DFT results

Task: estimate the r2SCAN result for a F interstitial in tetragonal dizinc stannate (Zn₂SnO₄) (P4₁22, No. 91).
Answer: nearest-neighbour distance dNN of F (neighbour: Zn), charge -1 1.92 Å